First-principles data

1T-hafnium ditelluride
functional: rVV10
density of states within about 0.4 eV of the Fermi level: 0.284 states/eV per atom
shear modulus (Hill average): 19.51 GPa
Young's modulus (Hill average): 47.85 GPa
elastic constant C11: 72.86 GPa
elastic constant C12: 15.36 GPa
elastic constant C13: 13.62 GPa

Co4Cu3Ni3Pt2 (Pmm2), superlattice period 1 + 1
functional: DFT-PBEsol
formation energy: 0.04 eV per atom

Ag2BrClCsI (Amm2), superlattice period 1 + 1
functional: DFT-r2SCAN
density: 4.503 g/cm³
mean distance to the nearest neighbour: 2.834 Å
lattice constant a: 5.841 Å
lattice constant b: 10.77 Å
lattice constant c: 13.86 Å
mean distance from Cl to its 2 nearest neighbours: 2.565 Å

BaClHO (P63mc)
functional: DFT-r2SCAN
formation energy: -2.34 eV per atom
measured: BaCl2Ba(OH)2 (phase not stated): formation enthalpy = -1824.4 kJ/mol (298 K)